According to vdW-DF3-opt2, BaMgAl₃ in F222 has an average DOS within approximately ±0.4 eV of the Fermi level of 0.379 states/eV per atom.
According to r2SCAN meta-GGA, Cd₅MgS₄Se₂ in P-3m1 has a theoretical density of 5.820 g cm⁻³, a mean distance to the closest neighbouring atom of 2.735 Å, a unit-cell edge length a of 3.883 Å, a unit-cell edge length c of 19.07 Å and a ⟨d⟩ from the Mg site to its 6 NNs of 2.665 Å.
At the SevenNet-l3i5 (machine-learned potential) level, MgPdF₆ in Fm-3m (remark: without LO-TO splitting) shows a highest phonon wavenumber at q = 0 (without LO–TO splitting) of 624 cm^-1.
At the GFN1-xTB (tight binding) level, Ga3AlP4 in P-43m shows a V/N of 22.2 A^3/atom.